Calculated properties

Formula; Symmetry; Case; Theory; Result
tetragonal Sc2OsPb; P4/mmm, #123; -; G0W0@HSE06 with spin-orbit coupling; margin of the class by G0W0 0.58 eV
rhombohedral AlGeTe3; R-3, #148; start: HSE06; G0W0@HSE06 with spin-orbit coupling; "margin of the class by G0W0 1.86 eV; inversion energy by G0W0 (negative if inverted) 1.86 eV"
rhombohedral Pb3Bi2Se6; R-3m, #166; start: r²SCAN; G0W0's levels and their symmetry (from r²SCAN, with HSE06's spin-orbit coupling); "margin of the class by G0W0 0.13 eV; inversion energy by G0W0 (negative if inverted) 0.13 eV"
trigonal CaZn2As2; P-3m1, #164; start: r²SCAN; G0W0's levels and their symmetry (from r²SCAN, with HSE06's spin-orbit coupling); "margin of the class by G0W0 1.39 eV; inversion energy by G0W0 (negative if inverted) 1.39 eV"